r2SCAN+rVV10 predicts that the reaction O-H* + Ru(tmm)(CO)3 → O-Ru(CO)3(tmm·H)* (Ru(tmm)(CO)3 = tricarbonyl(trimethylenemethane)ruthenium) at a full inhibitor layer of HCOOH (bound by HCOOH + OH* → CHO2* + H2O; 4.1 per nm²), less one molecule per cell, on non-crystalline SiO2 with 4.1 surface OH groups per square nanometer (1.45 nm² supercell) (remark: one patch of a glass that a learned potential made; the slab has a lower form) has a partial charge of the reacting O atom at the transition state from Bader analysis of -1.54 e, a partial charge of the reacting H atom at the transition state from Bader analysis of 0.26 e, a partial charge of the reacting Ru atom at the transition state from Bader analysis of 0.96 e and a partial charge of the reacting C atom at the transition state from Bader analysis of -0.21 e.